tetragonal Rh₄NiPtAl₆ [I4/mmm] was studied in r²SCAN-L, where its electronic density of states near the Fermi level (within about 0.4 eV) equals 0.425 states/eV per atom.

monoclinic ScInF₄ [C2/c] was studied in mBEEF (remark: doubtful: it includes the strain energy of another functional's geometry), where its E_f equals -3.42 eV per atom.

monoclinic AlB₃N₃P [Cm] was studied in vdW-DF2 (remark: doubtful), where its hole effective mass (harmonic mean over directions) equals 0.441 mₑ.

Within DFT-HSE06, tetragonal VPdGa₂ [P4/mmm] is found to have an electronic density of states near the Fermi level (within about 0.2 eV) of 0.392 states/eV per atom, a mean Fermi velocity ⟨v_F⟩ of 5.135 10⁵ m/s, a polycrystalline shear modulus in the Voigt-Reuss-Hill approximation of 61.09 GPa, a polycrystalline Young's modulus (Hill) of 163.1 GPa, an elastic stiffness c11 of 291.3 GPa and an elastic stiffness c12 of 63.65 GPa.

tetragonal B₂PN [P4̄m2] was studied in LDA (VWN), where its hole effective mass (harmonic mean over directions) equals 0.275 mₑ.

tetragonal Au₄Si [I4̄2m] (-4.5% [110] uniaxial strain) was studied in DFT (LDA), where its lowest optical phonon frequency at Γ (imaginary shown as negative) equals 28.81 1/cm.

Within DFT-r2SCAN, monoclinic La₆P₂Se₃S [C2] is found to have an E_f of -2.20 eV per atom.

rhombohedral In₃S₂ [R3̄m] was studied in DFT-HSE06, where its average volume per atom equals 24.9 Å³ per atom.

orthorhombic Zr₃Ga₅ [Pmmm] was studied in DFT-r2SCAN, where its lowest optical phonon frequency at Γ (imaginary shown as negative) equals 84.91 1/cm.

trigonal Cd₃Mg₃Se₅Te [P3m1] was studied in DFT (LDA), where its calculated bandgap equals 0.66 eV.

rhombohedral Ca₂Ni₃As [R3̄m] was studied in DFT-r2SCAN, where its E_f equals -0.38 eV per atom.

Within DFT-PBEsol, tetragonal Sc₂N [I4₁/amd] is found to have an E_f of -1.36 eV per atom.

tetragonal ordered Cs₀.₅Rb₀.₅Br [P4/mmm] was studied in r²SCAN+D4 (remark: doubtful: it includes the strain energy of another functional's geometry), where its E_f equals -2.13 eV per atom.

Within PET-OMat-S (machine-learned potential), AlInW2O8 [P-3m1] is found to have a lowest optical phonon frequency at Γ (imaginary shown as negative) of 28.43 1/cm.

Within DFT-r2SCAN, Ti2GeO [R3m] (remark: without LO-TO splitting) is found to have a highest optical phonon frequency at Γ of 478 1/cm.

Within EAM (force field), cubic TiPtCuAl [F4̄3m] is found to have a lowest optical phonon frequency at Γ (imaginary shown as negative) of 120.6 1/cm.